First-principles data

Compound & Case & Theory & Remark & Result \\
\hline
low-density amorphous InGaZnO$_4$ (4.75 g/cm³) & Zn atom (bonded to 4 O; 3.69 Å from the defect) at interstitial H (charge +1; as a hydroxyl; nearest metals In at 2.6 Å, In at 2.6 Å, Zn at 3.7 Å, Zn at 3.7 Å and Zn at 3.8 Å) & HSE06 on r²SCAN geometries & such values missed their lab check; a learned potential made the glass & nuclear quadrupole coupling constant C_Q of ⁶⁷Zn 24.1 MHz \\
amorphous mixed oxide of indium, gallium and zinc in the atomic proportions 1:1:2 & Zn atom (bonded to 4 O at 1.91 to 2.11 Å), defect-free, quenched sample 6 & r²SCAN with semicore states & such values missed their lab check; a learned potential made the glass & nuclear quadrupole coupling constant C_Q of ⁶⁷Zn 23.8 MHz \\
amorphous mixed oxide of indium, gallium and zinc in the atomic proportions 5:1:6 & Zn atom (bonded to 4 O and 1 H; to 5 O without the defect; 1.87 Å from the defect) at interstitial H (charge -1; as H on metal; nearest metals In at 1.9 Å, Zn at 1.9 Å, Zn at 2.4 Å, In at 2.5 Å and Ga at 3.2 Å) & r²SCAN & such values missed their lab check; a learned potential made the glass; usually not the lowest form at this charge & nuclear quadrupole coupling constant C_Q of ⁶⁷Zn -21.2 MHz; η$_Q$ 0.86 \\
amorphous mixed oxide of indium, gallium and zinc in the atomic proportions 2:3:1 & Zn atom (bonded to 3 O; to 4 O without the defect; 2.47 Å from the defect) at an O vacancy holding two H (charge +2; as one H on metal and a hydroxyl; the missing O was bonded to 2 In, 1 Ga and 1 Zn; nearest metals Ga at 1.8 Å, In at 2.2 Å, Zn at 2.5 Å, In at 2.5 Å and In at 3.6 Å) & LAK on r²SCAN geometries & such values missed their lab check; a learned potential made the glass & nuclear quadrupole coupling constant C_Q of ⁶⁷Zn 49.2 MHz \\
amorphous In-Ga-Zn oxide (In:Ga:Zn = 5:1:3) & Zn atom (bonded to 3 O and 1 H; to 4 O without the defect; 1.78 Å from the defect) at an O vacancy holding one H (charge -1; as H on metal; the missing O was bonded to 1 Ga and 2 Zn; nearest metals In at 1.6 Å, In at 1.8 Å, Zn at 1.9 Å, Zn at 3.5 Å and In at 3.6 Å) & HSE06 on r²SCAN geometries & such values missed their lab check; a learned potential made the glass; it may ionize in a larger cell; metals trap two of the electrons, and in HSE06 such forms are almost never as stable as charge +1 & nuclear quadrupole coupling constant C_Q of ⁶⁷Zn -26.5 MHz \\
amorphous In-Zn mixed oxide with a molar In-to-Zn ratio of 1:3 & Zn atom (bonded to 4 O; 3.60 Å from the defect) at an O vacancy holding one H (charge +1; as H on metal; the missing O was bonded to 1 In and 3 Zn; nearest metals Zn at 2.0 Å, Zn at 2.0 Å, In at 2.4 Å, Zn at 2.4 Å and Zn at 3.2 Å) & r²SCAN & such values missed their lab check; a learned potential made the glass; the sign means little, as η is near 1 & nuclear quadrupole coupling constant C_Q of ⁶⁷Zn -15.8 MHz; η$_Q$ 1 \\
amorphous mixed oxide of indium, gallium and zinc in the atomic proportions 2:1:2 & Zn atom (bonded to 4 O at 1.94 to 2.08 Å) (the lower in coupling of 2 such), defect-free, quenched sample 1 & r²SCAN with semicore states & such values missed their lab check; a learned potential made the glass & nuclear quadrupole coupling constant C_Q of ⁶⁷Zn 17.6 MHz \\
amorphous In-Ga-Zn oxide (In:Ga:Zn = 1:3:6) & Zn atom (bonded to 4 O; 3.94 Å from the defect) at interstitial H (charge +1; as a hydroxyl; nearest metals Ga at 2.4 Å, In at 2.6 Å, In at 2.6 Å, Zn at 2.7 Å and Zn at 2.9 Å) & r²SCAN & such values missed their lab check; a learned potential made the glass & nuclear quadrupole coupling constant C_Q of ⁶⁷Zn 15.9 MHz; η$_Q$ 0.78 \\
amorphous mixed oxide of indium, gallium and zinc in the atomic proportions 1:1:4 & Zn atom (bonded to 4 O at 1.91 to 2.03 Å), defect-free, quenched sample 2 & r²SCAN with semicore states & such values missed their lab check; a learned potential made the glass & nuclear quadrupole coupling constant C_Q of ⁶⁷Zn -21.1 MHz \\
amorphous mixed oxide of indium, gallium and zinc in the atomic proportions 2:1:1 & Zn atom (bonded to 4 O; 3.96 Å from the defect) at an O vacancy (charge 0; the missing O was bonded to 1 In, 1 Ga and 1 Zn; nearest metals Zn at 1.5 Å, Ga at 1.7 Å, In at 2.1 Å, Ga at 2.9 Å and Zn at 3.5 Å) & r²SCAN & such values missed their lab check; a learned potential made the glass & nuclear quadrupole coupling constant C_Q of ⁶⁷Zn -22.5 MHz; η$_Q$ 0.43 \\
amorphous mixed oxide of indium, gallium and zinc in the atomic proportions 4:2:3 & Zn atom (bonded to 4 O; 2.99 Å from the defect) at interstitial H (charge -1; as H on metal; nearest metals Ga at 1.6 Å, Zn at 2.0 Å, In at 2.7 Å, Zn at 3.0 Å and Zn at 3.3 Å) & HSE06 on r²SCAN geometries & such values missed their lab check; a learned potential made the glass; usually not the lowest form at this charge & nuclear quadrupole coupling constant C_Q of ⁶⁷Zn -23.7 MHz \\
amorphous In-Ga-Zn oxide (In:Ga:Zn = 2:1:3) & Zn atom (bonded to 4 O; 2.31 Å from the defect) at interstitial H (charge -1; as H on metal; nearest metals Zn at 1.6 Å, Zn at 1.9 Å, Zn at 2.1 Å, Zn at 2.3 Å and Zn at 3.0 Å) & r²SCAN & such values missed their lab check; a learned potential made the glass; usually not the lowest form at this charge & nuclear quadrupole coupling constant C_Q of ⁶⁷Zn -29.2 MHz; η$_Q$ 0.35 \\
amorphous Ga-Zn mixed oxide with a molar Ga-to-Zn ratio of 1:5 & Zn atom (bonded to 3 O; 3.66 Å from the defect) at an O vacancy holding one H (charge +1; as H on metal; the missing O was bonded to 4 Zn; nearest metals Zn at 1.8 Å, Zn at 1.9 Å, Zn at 1.9 Å, Zn at 2.7 Å and Ga at 3.8 Å) & r²SCAN & such values missed their lab check; a learned potential made the glass & nuclear quadrupole coupling constant C_Q of ⁶⁷Zn 59.2 MHz; η$_Q$ 0.26 \\
amorphous Ga-Zn mixed oxide with a molar Ga-to-Zn ratio of 1:2 & Zn atom (bonded to 5 O at 1.97 to 2.45 Å), defect-free, quenched sample 2 & r²SCAN & such values missed their lab check; a learned potential made the glass & nuclear quadrupole coupling constant C_Q of ⁶⁷Zn 27.9 MHz; η$_Q$ 0.52 \\
amorphous mixed oxide of indium, gallium and zinc in the atomic proportions 2:2:1 & Zn atom (bonded to 5 O; 2.95 Å from the defect) at interstitial H (charge -1; as a hydroxyl; nearest metals Zn at 2.5 Å, In at 2.7 Å, In at 2.8 Å, Ga at 2.9 Å and Zn at 2.9 Å) & r²SCAN & such values missed their lab check; a learned potential made the glass; it may ionize in a larger cell; metals trap two of the electrons, and in HSE06 such forms are almost never as stable as charge +1; includes a lasting rearrangement of the glass & nuclear quadrupole coupling constant C_Q of ⁶⁷Zn -26.4 MHz; η$_Q$ 0.64 \\